First-principles data

elementary step Si2H6* → 2SiH3* on the Cu(111) surface by rev-vdW-DF2 (remark: not checked against measurements; an adsorbate has partly split) -> reaction energy E_rxn, non-interacting separate adsorbates -0.20 eV
Ge–O bond cleavage in Ge(OH)3-OGe(OH)3 (a cluster model of GeO2) by H2PO4⁻ in aqueous solution, 3 further explicit waters, etchant at 1 mol/L, associative path by ωB97M-V/SMD//B3LYP-D4 (remark: this method missed its lab check) -> electronic part (gas phase) of the Gibbs activation barrier at 25 °C 51.2 kJ/mol, implicit-solvent correction to the activation free energy at 25 °C -14.0 kJ/mol, contribution of the zero-point energy change to the free energy of activation at 25 °C -5.5 kJ/mol, thermal enthalpy contribution to the Gibbs free energy of activation at 25 °C -3.0 kJ/mol, entropic barrier −TΔS‡ at 25 °C 7.6 kJ/mol
freestanding (001)-oriented tetragonal HfO2 (P42/nmc) thin film with a thickness of 8 cation layers, indexed on a 3.6 × 3.6 × 5.2 Å cell, bare by r²SCAN+rVV10 (remark: this method missed its lab check) -> expansion (+) or contraction (−) of the 1–2 cation layer spacing relative to bulk (numbering starts at the outermost layer, both faces averaged) 2.0 %, expansion (+) or contraction (−) of the 2–3 cation layer spacing relative to bulk (numbering starts at the outermost layer, both faces averaged) 0.8 %, expansion (+) or contraction (−) of the 3–4 cation layer spacing relative to bulk (numbering starts at the outermost layer, both faces averaged) 0.4 %, expansion (+) or contraction (−) of the 4–5 cation layer spacing relative to bulk (numbering starts at the outermost layer, both faces averaged) 0.3 %
gaseous BaI, name: barium monoiodide by binary-encounter-Bethe (BEB) theory on Hartree-Fock orbitals with an ωB97M-V threshold (remark: not checked against measurements; too low, as an outer core shell is left out) -> k_ion (Maxwellian electrons, k_BT = 2 eV) 7.4e-15 m³/s, k_ion (Maxwellian electrons, k_BT = 3 eV) 2.3e-14 m³/s, k_ion (Maxwellian electrons, k_BT = 5 eV) 6.8e-14 m³/s, k_ion (Maxwellian electrons, k_BT = 10 eV) 1.8e-13 m³/s
HfAl (Cmcm, orthorhombic), 0.2 at.% excess Hf by r²SCAN + transition-state theory with r²SCAN vibrations (remark: this method missed its lab check on diffusion in compounds; a lower path may exist) -> E_a of the net-transport (non-tracer) diffusivity of Al along b at 300 °C 3.80 eV, log10 D_Al (cm²/s) at 100 °C, ∥ b, net transport, not tracer -54.4, log10 D_Al (cm²/s) at 300 °C, ∥ b, net transport, not tracer -36.5, log10 D_Al (cm²/s) at 400 °C, ∥ b, net transport, not tracer -31.6, pre-exponential factor of the net-transport (non-tracer) diffusion coefficient of Al along the b axis 0.0007 cm²/s, activation volume of the non-tracer, net-transport diffusivity of Al in the [010] direction 0.66 atomic volumes
CaNi2Si (P63/mmc), r2SCAN structure by r²SCAN + Boltzmann transport with a constant mean free path (remark: this method missed its lab check; the bands' parts of the mean Hall coefficient nearly cancel, so unequal scattering could change even its sign; so anisotropic that a polycrystal's value can lie far from the mean) -> ordinary Hall coefficient for B ∥ a and ω_cτ ≪ 1 at 295 K (R_H < 0 for electrons) -1.66 ×10⁻¹⁰ m³/C, ordinary weak-field Hall coefficient at 295 K with the field along the c axis (negative for electron-like carriers) 1.11 ×10⁻¹⁰ m³/C, orientation-averaged normal Hall coefficient at 295 K (low field, negative for n-type conduction) -0.736 ×10⁻¹⁰ m³/C
amorphous mixed oxide of indium, gallium and zinc in the atomic proportions 1:1:2, O atom (bonded to 3 In and 1 Zn; 3.25 Å from the defect) at interstitial H (charge -1; as H on metal; nearest metals Zn at 1.7 Å, In at 1.9 Å, Zn at 2.7 Å, Ga at 2.9 Å and Zn at 3.4 Å) by HSE06 on r²SCAN geometries (remark: such values missed their lab check; a learned potential made the glass; usually not the lowest form at this charge; includes a lasting rearrangement of the glass) -> oxygen-17 quadrupolar coupling C_Q -1.17 MHz
amorphous Ga2O3, O atom (neighbours Ga at 1.84 Å (which has 5 O), Ga at 1.86 Å (4 O), Ga at 1.97 Å (6 O)), defect-free, quenched sample 3 by r²SCAN ΔSCF (remark: not checked against measurements; a learned potential made the glass) -> oxygen 1s core-level binding energy minus its mean value in the film without defects -0.66 eV